Simulation summary

LAK gives Nb2LuYO8 (space group I-4, tetragonal) (remark: doubtful: it includes the strain energy of another functional's geometry) a mixing energy relative to YNbO4 and LuNbO4 in the I41/a structure of 1.220 meV per atom.